Simulation summary

| formula | space group | system | theory | result |
|---|---|---|---|---|
| MgZnO2 | Pmmn | +2% biaxial strain in the (010) plane, other dimensions held | rigid-ion Morse (force field) | energy difference ΔE with respect to the unstrained lattice 8.934 meV per atom; mean in-plane stress σ_∥ (positive = tensile) 7.222 GPa |
| orthorhombic Mg3ZnS4 | Cmmm, No. 65 | - | r2SCAN | E_form -1.4 eV/atom |
| rhombohedral La2YAlO6 | R-3, No. 148 | - | SevenNet-0+D3(BJ) (machine-learned potential) | E_form -3.5 eV/atom |
| monoclinic Pb5Se3Te2 | C2/m, No. 12 | -1.6% (0001) biaxial strain | r2SCAN | computed minimum direct energy gap 0.770 eV |
| monoclinic Pb4Zn2SeTe5 | Pm, No. 6 | -0.8% (010) biaxial strain | PBE | maximum distance from Zn to its first-shell neighbors 2.733 angstrom; perpendicular strain ε_⊥ along the (010) normal 0.430 % |
| BaMn2As2 | I4/mmm | spins alternating (100) planes | PBE | V/N 23 Å3/atom |
| trigonal Co2NiSn6 | P-3m1, No. 164 | - | vdW-DF-cx | E_form -0.1 eV/atom |
| trigonal Si2CGe | P3m1, No. 156 | +0.8% axial strain in the [11-20] direction | GFN1-xTB (tight binding) | V/N 17 Å3/atom |
| KNbO3 | P4mm | -1.5% uniaxial strain along [110] | GW (G₀W₀@PBE) | computed energy gap 2.8 eV |
| GaAlN2 | P3m1 | - | GW (G₀W₀@PBE) | computed energy gap 3.9 eV |
| monoclinic PdPtSi2 | P21/m, No. 11 | - | optB88-vdW | density of electronic states g(E) within roughly 0.2 eV on either side of the Fermi level 0.252 states/eV per atom |
| orthorhombic HfZr2TiO8 | C222, No. 21 | - | MACE-MPA-0 (machine-learned potential) | V/N 14 Å3/atom |